DFT results

zinc blende GeSi (#216), Ag substituting for Si (Ag(Si)), at the chemical-potential limit giving the lowest formation energy, Δμ(Ag) = 0 eV, Δμ(Si) = 0 eV (elemental references)
functional: r2SCAN with HSE06 band edges
remark: the defect may not keep this charge in a larger cell; not checked against measurements
formation energy with Fermi level at valence band top (charge -3): 5.70 eV

gaseous GaH3(AsH3), name: (arsine)trihydridogallium
functional: binary-encounter-Bethe (BEB) theory on Hartree-Fock orbitals with an ωB97M-V threshold
remark: not checked against measurements
total electron-impact ionization cross section at 12 eV: 0.625 Å²
total electron-impact ionization cross section at 15 eV: 1.93 Å²
total electron-impact ionization cross section at 20 eV: 4.37 Å²
total electron-impact ionization cross section at 30 eV: 7.32 Å²
total electron-impact ionization cross section at 50 eV: 9.29 Å²
total electron-impact ionization cross section at 70 eV: 9.44 Å²

gas-phase dissociative ionization e⁻ + SiCl3(OPh) → SiCl3 + OPh⁺ + 2 e⁻
functional: PBE0-D3(BJ)//ωB97X-D3(BJ)
remark: not checked against measurements
thermochemical threshold energy at 0 K: 12.65 eV

polar orthorhombic (Pca21) Hf0.5Zr0.5O2 with Ge on 6.25% of the cation sites, (111) film, -2% biaxial strain, Hf15Zr15Ge2O64 SQS cell, single domain, axis 1 = long axis, axis 3 ∥ P (fluorite reference)
functional: r2SCAN+rVV10
remark: not checked against measurements
piezoelectric constant d33,f of a clamped film (along its normal): -10.19 pm/V

first intermediate in the aqueous cleavage of the Si-Si bond of SiF-Si across the dimer of a nine-atom cage cut from Si(100) and capped with H (a cluster model of silicon) by HF2⁻, 3 further explicit waters, etchant at 1 mol/L, associative path; at this point: adduct
functional: B3LYP-D4/C-PCM
Si-Si distance (bond to the leaving group): 2.384 Å

isolated neutral Na–Tl diatomic system, lowest-energy electronic state found
functional: scalar-relativistic r2SCAN
energy of the next electron configuration found above the lowest (2.6 Å apart): 0.15 eV
energy of the next electron configuration found above the lowest (2.8 Å apart): 0.02 eV

H2(a) → 2 H(a) step on a NiSi2(111) slab with Si termination
functional: harmonic transition-state theory on rev-vdW-DF2
remark: this method missed its lab check on barriers
log10 of the forward rate constant in s⁻¹ (200 °C): 1.8
log10 of the forward rate constant in s⁻¹ (300 °C): 3.0
log10 of the forward rate constant in s⁻¹ (400 °C): 3.9
log10 of the backward rate constant in s⁻¹ (300 °C, per site at unit coverages): 2.3
log10 of the reaction probability per collision from the gas (300 °C): -8.2

Si(CH3)(CHCH2) on the Al-terminated (001) surface of θ-phase CuAl2
functional: r2SCAN+rVV10//rev-vdW-DF2
remark: the same calculation in rev-vdW-DF2 missed its lab check
formation energy (against CH4(g), SiH4(g) and H2(g)): 1.76 eV

the gas-phase reaction AlH2(SH) → AlH + H2S
functional: ωB97M-V//PBE0-D3(BJ)
remark: not checked against measurements
activation enthalpy at 298 K (one step): 284.4 kJ/mol
Gibbs energy of activation at 298 K and 1 bar (one step): 282 kJ/mol
Gibbs energy of activation at 500 K and 1 bar (one step): 280 kJ/mol
Gibbs energy of activation at 700 K and 1 bar (one step): 279 kJ/mol

gas-phase reaction [Ca(OH)2]2 → 2 Ca(OH)2
functional: a collision-limit estimate on ωB97M(2)//PBE0-D3(BJ)
remark: not checked against measurements
log10 of an upper bound on the high-pressure rate constant in s⁻¹ (200 °C): -11.0
log10 of an upper bound on the high-pressure rate constant in s⁻¹ (300 °C): -6.1
log10 of an upper bound on the high-pressure rate constant in s⁻¹ (400 °C): -2.7

Al/Co-terminated (110) face of CoAl with one tantalum atom substituted at a top-layer aluminum site
functional: rev-vdW-DF2
remark: this method missed its lab check on pure metals
substitution energy (Ta taken from solid Ta, Al returned to solid Al): 0.59 eV
segregation energy (from the like site 4.1 Å deep, negative if this site is favored): -0.06 eV

amorphous InGaZnO4 (cooled at 270 K/ps), Zn atom (bonded to 4 O; 2.42 Å from the defect) at interstitial H (charge -1; as H on metal; nearest metals Zn at 1.7 Å, Zn at 1.7 Å, Zn at 2.4 Å, Zn at 2.5 Å and Zn at 3.0 Å)
functional: HSE06 on r2SCAN geometries
remark: such values missed their lab check; a learned potential made the glass; usually not the lowest form at this charge
quadrupole coupling C_Q of ⁶⁷Zn: 30.4 MHz

NH3(ads) → NH2(ads) + H(ads) on ε-TaN(10-11) (N termination)
functional: harmonic transition-state theory on optB88-vdW//rev-vdW-DF2
remark: the same calculation in rev-vdW-DF2 missed its lab check on barriers
log10 of the forward rate constant in s⁻¹ (200 °C): 4.7
log10 of the forward rate constant in s⁻¹ (300 °C): 6.0
log10 of the forward rate constant in s⁻¹ (400 °C): 6.9
log10 of the backward rate constant in s⁻¹ (300 °C, per site at unit coverages): -5.1
log10 of the reaction probability per collision from the gas (300 °C): 0.0

gaseous ScCp, name: (cyclopentadienyl)scandium
functional: binary-encounter-Bethe (BEB) theory on Hartree-Fock orbitals with an ωB97M-V threshold
remark: not checked against measurements; Hartree-Fock's electronic state may differ from DFT's
peak total electron-impact ionization cross section: 15.6 Å²
electron energy at the peak of the ionization cross section: 64 eV

gas-phase DEA channel Rh(SiH3)(CO) + e⁻ → Rh(CO)⁻ + SiH3
functional: r2SCAN-D4//ωB97X-D3(BJ)
remark: not checked against measurements
thermochemical threshold energy at 0 K: 1.56 eV

SiO2/Si3N4, Si atom (bonded to 3 O at 1.66 to 1.67 Å; 1.7 Å from the defect's centre; 3.7 Å into the amorphous SiO2 from the interface) at an O vacancy (charge -1; spin moment 1 μB; 2.7 Å into the amorphous SiO2 from the interface) in a stack
functional: PBEsol ΔSCF on HSE06 geometries
remark: atoms' shifts narrowly missed their lab check; one small model of the interface; the frozen core made Si's shifts 12% too large in test molecules; includes this model's interface dipole
initial-state part of the Si 2p shift (relative to the mean line inside the amorphous Si3N4 without the defect): -1.60 eV
final-state (screening) part of the Si 2p shift (relative to the mean line inside the amorphous Si3N4 without the defect): -0.06 eV

the bcc Mo(110) / 3.6 B atoms per nm² / bcc Mo(110) junction, listed from the bottom up, close-packed rows parallel
functional: RPBE
remark: the same calculation in r2SCAN missed its lab check; an idealized interface
work of separation (at the weakest cut): 4.83 J/m²

bromine atom replacing sulfur in a free-standing 1T-ZrS2 monolayer
functional: r2SCAN+rVV10
remark: depends on the cell's size; a lower bound, as the guest's own compounds aren't counted; not checked against measurements
formation energy when neutral (Zr-rich, with Br from solid Br): -2.42 eV
formation energy when neutral (S-rich, with Br from solid Br): 0.18 eV

gaseous PdCp(NH2)⁺, doublet, cation of: amido(cyclopentadienyl)palladium
functional: ωB97X-D3(BJ)
Hirshfeld charge on the Pd atom: 0.74 e
Hirshfeld charge on the cyclopentadienyl ligand: 0.24 e
Hirshfeld charge on the amido ligand: 0.02 e
Hirshfeld spin population on the Pd atom: 0.34
Hirshfeld spin population on the cyclopentadienyl ligand: 0.09
Hirshfeld spin population on the amido ligand: 0.57

monoclinic YAl3N4 (#8), Sn substituting for Y (Sn(Y)), alloy with an ordered atomic arrangement
functional: r²SCAN
remark: this charge state isn't settled
distance from the Sn atom to its nearest neighbour, N (charge 0): 2.08 Å
displacement of the Sn atom from the lattice site (charge 0): 0.23 Å

OH-terminated amorphous HfO2 (6.7 OH nm⁻²), reaction O-[C6H11]* + MoCl5 → O-MoCl4* + [C6H11]Cl at a full inhibitor layer of 3-hexyne (bound by hexyne + H* → C6H11*; 2.5 per nm²), A = 1.19 nm², P = 10 Pa
functional: transition-state theory on r2SCAN+rVV10
remark: not checked against measurements; an unconfirmed saddle; one patch of a glass that a learned potential made; the adsorbed precursor is ionized, so this holds only at about one per cell; the separated products may be too high; with estimated vibrations
log10 of the net rate per site in s⁻¹, ignoring competing reactions (250 °C): -6.5
log10 of the net rate per site in s⁻¹, ignoring competing reactions (400 °C): -5.3
log10 of the net rate per site in s⁻¹, ignoring competing reactions (550 °C): -4.4

β-silicon nitride, Ti substituting for Si (Ti(Si)), charge -2, spin 1, about Cs symmetry, nucleus: Si with 4 N at 1.72 to 1.74 Å, 4.66 Å from the atom with the most spin
functional: PBEsol on HSE06 geometries
remark: the isotropic part lacks core polarization
isotropic ²⁹Si hyperfine coupling a: -18.3 MHz
axial ²⁹Si hyperfine coupling b (A∥ = a + 2b): -0.75 MHz

Mo(111)/wz-Al0.86Sc0.14N(0001)/Mo(111) heterostructure under short-circuit conditions, bcc molybdenum constrained to the film's in-plane cell, ordered alloy 8 cationic layers thick with minority cations along zigzag chains, one domain, sharp interfaces
functional: RPBE on r2SCAN+rVV10 geometries
remark: the same calculation in r2SCAN+rVV10 missed its lab check; the electrode is strained by up to 5.8%; includes any change in the interface's bonding
change in the electron barrier on polarization switching (pointing away from the electrode minus toward it): 0.25 eV

gaseous InOBr, name: bromooxoindium
functional: ωB97M-V//ωB97X-D3(BJ)
remark: not checked against measurements; spin-contaminated
anion vertical detachment energy: 3.20 eV